First-principles data

HfWRuC (space group P-6m2), Mo at the W position, 1 out of 8 | OFR2 | density of states within about 0.4 eV of the Fermi level 0.546 states/eV per atom
6R-TaSe2 (space group R3m), Bi at the Se position (site 1 of 4), 1 out of 16 | HISS (remark: doubtful: the cells may differ in a second way, such as a distortion that only some of them made, so their differences needn't come from the stated change) | density of states within about 0.4 eV of the Fermi level 0.397 states/eV per atom
TaAl7 (space group Fm-3m) | HSEsol | density of states within about 0.4 eV of the Fermi level 0.522 states/eV per atom
Ti2In5 (space group P4/mbm), Hg at the In position (site 1 of 2), 1 out of 20 | r2SCAN-L | density of states within about 0.4 eV of the Fermi level 0.703 states/eV per atom
CaTi2O4 (space group Cmcm) | LDA | density of states within about 0.4 eV of the Fermi level 0.432 states/eV per atom
Sr8Sb5Te (space group I-4), Ge at the Sb position (site 1 of 2), 1 out of 10 | r2SCAN+SOC | density of states within about 0.4 eV of the Fermi level 0.487 states/eV per atom
TaPd2Cu (space group I4/mmm), neutral Cu-on-Pd antisite defect, cell size N_atoms = 32 | TM | density of states within about 0.4 eV of the Fermi level 0.582 states/eV per atom
BaCaCu8P4 (space group C2/m) | WC | density of states within about 0.4 eV of the Fermi level 0.349 states/eV per atom